Computed values

r2SCAN on HSE06 geometries predicts that a H–La defect pair (H<sub>i</sub>–La<sub>Hf</sub>) in ferroelectric orthorhombic hafnium dioxide (charge -1, spin 1/2, about C1 symmetry, nucleus: Hf with 7 O at 2.00 to 2.29 Å and 1 H at 2.21 Å, 2.21 Å from the atom with the most spin) (remark: this charge is never the stable one; the electron may be partly the host's own; the isotropic part lacks core polarization) has an isotropic component of the ¹⁷⁷Hf hyperfine tensor of 5.75 MHz and a ¹⁷⁷Hf anisotropic hyperfine parameter b (A∥ = a + 2b) of 6.24 MHz.
PBEsol on HSE06 geometries gives a H–La defect pair (H<sub>i</sub>–La<sub>Zr</sub>) in HfZrO<sub>4</sub> (hafnium zirconate) [Pc, No. 7] (polar orthorhombic phase, Hf and Zr in alternate (001) planes, charge +1, spin 1/2, about C1 symmetry, nucleus: Hf with 7 O at 2.01 to 2.28 Å, 4.01 Å from the atom with the most spin) (remark: a lower, rearranged state exists; the isotropic part lacks core polarization) an isotropic component of the ¹⁷⁷Hf hyperfine tensor of 9.84 MHz and a ¹⁷⁷Hf anisotropic hyperfine parameter b (A∥ = a + 2b) of 5.19 MHz.